Calculated properties

CrMn2O6, sheet by WC => WF 7.22 eV
galena (lead sulfide), (001) surface, 17.7 Å film by TPSS (remark: doubtful: it includes the strain energy of another functional's geometry) => surface energy 0.17 J/m2
CdI2-type platinum diselenide, sheet, 1 layer by LDA (remark: doubtful: it includes the strain energy of another functional's geometry) => enthalpy of formation -0.31 eV atom⁻¹
B20 manganese monosilicide(001) surface, 4.5 Å film by MACE-MPA-0 (machine-learned potential) => surface energy 1.83 J/m2
w-boron nitride(10-10) surface (#186), 8.8 Å film by GGA-PBE => ionization potential 6.34 eV
trigonal NbWSSe3 (#156), W-site Ta, 1 in 4 by GFN1-xTB (tight binding) => mean density of states in a window of roughly ±0.4 eV centred on EF 0.657 states/eV per atom
trigonal ordered Sn0.5Ge0.5 (#156), Ge-site P (site 1 of 3), 1 in 12 by GGA-PBEsol => substitution energy 0.28 eV
rhombohedral ordered Sn0.2Si0.8C (#160), neutral missing Si atom (site 1 of 4), 30-atom cell by PBE+D3 => total magnetic moment per cell 0.002 μ_B, highest spin magnetic moment among all atomic sites 0.001 μ_B
Nb (Im-3m), (001) surface, 4.9 Å film by MS2 (remark: doubtful: it includes the strain energy of another functional's geometry) => surface energy 2.55 J/m2 [observed: Nb (Im-3m): mean surface energy = 2.1 J/m² (high temperature, printed temperature unit doubtful)]
trigonal Ga2AlSb3 (#156), neutral native Al interstitial, 24-atom cell, from the pure elements by PET-OMAD-S+D3(BJ) (machine-learned potential) => formation energy 1.28 eV
β-tin Si (I41/amd), (110) surface, 6.7 Å film by WC (remark: doubtful: it includes the strain energy of another functional's geometry) => surface energy 1.28 J/m2 [observed: Si (Fd-3m): surface energy = 1.81 J/m² (single crystal, (110) face, double cantilever beam)]
rock-salt rubidium fluoride(001) surface, 16.8 Å film by PBEsol+D3(BJ) => surface energy 0.43 J/m2
ScHf3, (0001) film, about 10 Å thick, with Cd for the outermost Hf by GGA-PBE => ⟨dNN⟩ 3.004 angstrom, thickness d from the bottommost to the topmost atom 7.592 angstrom, distance from a substituent to the closest unsubstituted atom of the slab 3.018 angstrom
orthorhombic LaTiSi2 (#31) by PET-MAD-S 1.6 (machine-learned potential) => enthalpy of formation -0.66 eV atom⁻¹
rhombohedral B2CS (#160), neutral interstitial H atom, 28-atom cell, from the pure elements by BLYP (remark: doubtful: it includes the strain energy of another functional's geometry) => formation energy 1.98 eV
orthorhombic germanium monosulfide, sheet, 2 layers by LDA (remark: doubtful) => hole conductivity effective mass (directional harmonic mean) 1.379 mₑ
cubic ordered Ta0.25Nb0.75C (#221), neutral missing Nb atom, 32-atom cell, from the pure elements by r²SCAN (remark: doubtful: it includes the strain energy of another functional's geometry) => formation energy 4.21 eV
cubic FeCo8S8 (#225) by GGA-PBE => mean density of states in a window of roughly ±0.4 eV centred on EF 0.437 states/eV per atom
rhombohedral manganese sulfide (#166), neutral missing S atom, 28-atom cell by GGA-PBEsol => total magnetic moment per cell 0.001 μ_B, highest spin magnetic moment among all atomic sites 4.054 μ_B
orthorhombic MnNi2Ge2(001) surface (#63), 9.6 Å film by LDA (remark: doubtful) => WF 4.88 eV
monoclinic MnCo2Pd3Ni6 (#6) by GGA-PBEsol => computed band gap 0.00 eV
BiSb3Se2Te4 (Pm) by PET-OMAD-S+D3(BJ) (machine-learned potential) => lowest ω_opt(Γ) (< 0 if imaginary) 49.60 cm⁻¹
triclinic Al4B2P5N (#1) by GGA-PBE => enthalpy of formation -0.50 eV atom⁻¹
trigonal TiSSe (#164), neutral missing Se atom, 24-atom cell by LDA (remark: doubtful) => mean density of states in a window of roughly ±0.4 eV centred on EF 0.433 states/eV per atom